Simulation summary

low-density amorphous InGaZnO4 (4.75 g/cm³), O atom (bonded to 2 In and 1 Ga; 3.17 Å from the defect) at an O vacancy holding one H (charge +1; as H on metal; the missing O was bonded to 1 In, 2 Ga and 1 Zn; nearest metals Ga at 1.9 Å, Ga at 2.2 Å, In at 2.3 Å, Zn at 2.5 Å and Ga at 3.0 Å); LAK on r²SCAN geometries (remark: such values missed their lab check; a learned potential made the glass); ¹⁷O QCC (C_Q): 5.79 MHz